{"compound": "InPSb (Sb fraction 0.0625)/CdSTe (Te fraction 0.125), strained to InP0.9375Sb0.0625 (110)", "method": "HSE06 with spin–orbit coupling", "remark": "this method failed a lab check: barrier for electrons", "electron barrier from the first layer into the second [eV]": -0.102}
{"compound": "Fm-3m Ag(100) on P21/c PrCuS2(011)", "method": "r2SCAN+rVV10 with HSE06 band edges", "remark": "this method failed a lab check: a barrier's change between two metals on one substrate; 4f levels left out", "electron barrier [eV]": 0.811, "hole barrier [eV]": 1.25}
{"compound": "R-3c Al2O3(01-12) on Pnma GeSe(100)", "method": "r2SCAN+rVV10 with HSE06 band edges", "valence offset (film less substrate) [eV]": -3.41, "conduction offset (film less substrate) [eV]": 3.46}
{"compound": "LiI (100)/PbS (100) stack, coincidence cell 2", "method": "r2SCAN+rVV10 with HSE06 band edges", "valence offset (film less substrate) [eV]": -1.58, "conduction offset (film less substrate) [eV]": 2.94}
{"compound": "Cr3Si on InAlAs2(110)", "method": "r2SCAN with HSE06 band edges", "remark": "this method failed a lab check: a barrier's change between two contacts on one III–V crystal; this method failed a lab check: a barrier's change between two nitrides or other such compounds on Si or Ge", "electron barrier [eV]": 0.190, "hole barrier [eV]": 1.17}
{"compound": "SrTiO3 (110) on Au2O3 (110), coincidence cell 2", "method": "r2SCAN+rVV10", "work of separation [J/m²]": 1.59, "shortest distance across [Å]": 1.90, "interface dipole [eV]": -0.216}
{"compound": "HfCuGe2", "space_group": "P4/nmm", "method": "r2SCAN", "magnetic moment [μB per atom]": 0.0}
{"compound": "InAl2N3", "space_group": "Cmc21, orthorhombic", "method": "an estimate of the branch point (r2SCAN)", "height of the branch point above the valence-band top [eV]": 2.36}
{"compound": "Nb4AlC3 (0001) on cubic ZnS (110)", "method": "r2SCAN+rVV10", "remark": "this method failed a lab check: work of separation", "work of separation [J/m²]": 2.31}
{"compound": "Fm-3m HfN(100) on Pnma BiCuS2(001)", "method": "r2SCAN+rVV10 with HSE06 band edges", "remark": "this method failed a lab check: a barrier's change between two metals on one substrate", "electron barrier [eV]": 0.216, "hole barrier [eV]": 0.986}
{"compound": "Cu2MgSiS4 (110)/BaAgSb (10-12) stack", "method": "r2SCAN+rVV10 with HSE06 band edges", "valence offset (film less substrate) [eV]": -1.84, "conduction offset (film less substrate) [eV]": 0.910}
{"compound": "AlGaAs (Al fraction 0.5625)/In0.3125Ga0.6875As0.3125P0.6875, strained to GaAs (001)", "method": "HSE06 with spin–orbit coupling", "electron barrier from the first layer into the second [eV]": -0.229, "hole barrier from the first layer into the second [eV]": -0.0390, "calculated first layer's gap [eV]": 1.96, "calculated second layer's gap [eV]": 1.69}